We ran PBEsol on Sr₂TiTaO₆ in #123 and found that its density of states within about 0.2 eV of the Fermi level is 0.191 states/eV per atom.
We ran PBE on CSi₃O₈ in #156 and found that its mean electron mass is 0.60 electron masses.
We ran PBEsol on L12 ScGa₃ in #221 and found that its bulk modulus is 84 GPa.
We ran PBEsol on In4GaP3As2 in R3m (+2.4% biaxial strain in the (0001) plane) and found that its volume is 26 Å³ per atom.
When Zn5SSe2Te2 in Imm2 is calculated with Stillinger-Weber (force field), the volume is 25 Å³ per atom.
We ran PBEsol on Y₂ScAlN₄ in #10 and found that its lowest optical phonon at the zone centre (negative if imaginary) is 49.13 cm⁻¹.
We ran PBEsol on Ba2FeNbO6 in Pmm2 and found that its density of states within about 0.2 eV of the Fermi level is 0.221 states/eV per atom, its spin polarisation near the Fermi level is -57.64 % and its largest spin moment on one atom is 3.410 μB.
When ordered Sn₀.₇₅Ge₀.₂₅O in #8 (at p = 8 GPa) is calculated with PBEsol, the mean electron mass is 0.24 electron masses.
We ran PBE on A-type lutetium oxide and found that its lowest optical phonon at the zone centre (negative if imaginary) is 100.8 cm⁻¹ and its mean electronic relative permittivity is 4.296. Experimentally, Lu2O3 (Ia-3) has an electronic permittivity of 4.
We ran PBE on ZrTi₃Si₂Ge₂ in #25 (at p = 16 GPa) and found that its lattice constant a is 3.665 Å, its lattice constant b is 7.528 Å, its lattice constant c is 4.220 Å, its density is 6.223 g/cm³, its mean distance to the nearest neighbour is 2.604 Å and its shortest distance from Zr to its first shell of neighbours is 2.682 Å.
We ran PBE0@PBE on Lu2AsPO8 in I-4m2 (+1.6% biaxial strain in the (100) plane) and found that its calculated smallest direct gap is 6.871 eV.
We ran HSE06 on CdSiCS in #156 (ε_[0001] = -1%, uniaxial) and found that its calculated band gap is 1.7 eV.